Computed values

According to r2SCAN on HSE06 geometries, As on Ge's site next to Si on Ge's site in rutile GeO2 (P42/mnm) (charge 0, spin 1/2, about C2v symmetry) (remark: this charge is never the stable one) has a total spin population on the As atoms of 0.27 electrons, a total spin population on the Ge atoms of 0.09 electrons, a total spin population on the O atoms of 0.63 electrons and a total spin population on the Si atoms of 0.01 electrons.
At the HSE level, a substitutional As impurity at the Ga site (As_{Ga}) in GaP (defect charge -1, electron spin 1/2, point symmetry close to C_3v) shows a total spin population on the As atoms of 0.31 electrons, a total spin population on the Ga atoms of 0.13 electrons and a total spin population on the P atoms of 0.56 electrons.
According to r2SCAN on HSE06 geometries, Ta at an interstitial site (Taᵢ) in GaAs (+2 charge state, S = 3/2, nearly tetrahedral (Td) symmetry) has a total spin population on the As atoms of 0.83 electrons, a total spin population on the Ga atoms of 0.39 electrons and a total spin population on the Ta atoms of 1.78 electrons.
According to HSE, As on N's site next to Mn on Ga's site in wurtzite GaN (P63mc) (charge -1, spin 5/2, about C3v symmetry) has a total spin population on the As atoms of 0.05 electrons, a total spin population on the Ga atoms of 0.15 electrons, a total spin population on the Mn atoms of 4.47 electrons and a total spin population on the N atoms of 0.33 electrons.